Simulation summary

compound	space group	case	theory	electronic DOS in a window of about ±0.2 eV centered on the Fermi energy [states/eV per atom]	mean Fermi velocity ⟨vF⟩ [10⁵ m/s]
NiSi	Pmmn	+2.25% shear strain between [001] and [010]	vdW-DF3-opt2	0.277	5.870